Calculated properties

The Ga_B defect in Fe2B (iron hemiboride) (space group I4/mcm, no. 140) (dopant: Ga, 12.5%) was studied in r2SCAN, where its density of states within about 0.4 eV of the Fermi level equals 0.483 states/eV per atom, its spin polarisation near the Fermi level equals -41.95 %, its net spin moment of the cell equals 36.26 μB and its largest spin moment on one atom equals 2.451 μB.